## hexagonal ordered Hf0.5Zr0.5N (space group P-6m2), (0001)-plane biaxial strain: +0.8%
LDA results
remark: doubtful
mean Fermi velocity: 4.806 10⁵ m/s

## cubic MgLa3 (space group Pm-3m)
LDA results
mean Fermi velocity: 3.997 10⁵ m/s

## rhombohedral potassium (K) (space group R-3m)
LDA results
remark: doubtful
mean Fermi velocity: 7.479 10⁵ m/s

## trigonal Al2Ni (space group P-3m1)
optB88-vdW results
remark: doubtful
mean Fermi velocity: 5.847 10⁵ m/s

## HfN (space group P63/mmc), +1.6% uniaxial strain along [0001], other dimensions held
PBEsol results
remark: doubtful
mean Fermi velocity: 6.400 10⁵ m/s

## PtCu3 (space group Pm-3m)
rVV10 results
remark: doubtful
mean Fermi velocity: 5.846 10⁵ m/s

## AuCu I
r2SCAN results
remark: doubtful
mean Fermi velocity: 9.599 10⁵ m/s

## cubic Ru3Sb (space group Pm-3m)
PBE results
remark: doubtful
mean Fermi velocity: 2.174 10⁵ m/s

## cubic SnAuInLi (space group F-43m)
r2SCAN results
remark: doubtful
mean Fermi velocity: 9.245 10⁵ m/s

## B2 rhodium aluminide (space group Pm-3m)
PBEsol results
remark: doubtful
mean Fermi velocity: 5.151 10⁵ m/s

## GaSb (space group P4/mmm)
PBE results
remark: doubtful
mean Fermi velocity: 10.82 10⁵ m/s

## Hg2TeS (space group R-3m)
revPBE results
remark: doubtful
mean Fermi velocity: 7.315 10⁵ m/s

## Ir2GaSn (space group P-6m2)
PBEsol results
mean Fermi velocity: 5.653 10⁵ m/s

## trigonal platinum ditelluride (PtTe2) (space group P-3m1)
LDA results
remark: doubtful
mean Fermi velocity: 5.252 10⁵ m/s

## CsCl-type AlIr, under an applied pressure of 2 GPa
PBE results
mean Fermi velocity: 3.831 10⁵ m/s

## hexagonal zirconium nitride (ZrN) (space group P6_3/mmc), uniaxial strain ε = +0.5% along [0001]
PBEsol results
remark: doubtful
mean Fermi velocity: 4.752 10⁵ m/s